Calculated properties

According to PBEsol, a N atom occupying an O lattice site (NO) in alpha-Ga₂O₃ [R3̄c, rhombohedral] (charge +5, N relaxed off the site, like an interstitial beside a vacancy) (remark: its small supercell probably lowers the symmetry) has an on-site IFC of N (softest axis) of 5.1 eV/Å², a middle eigenvalue of the on-site force-constant matrix of N of 47.3 eV/Å² and a maximum principal value of the onsite force-constant tensor Φii of the nitrogen atom of 50.0 eV/Å².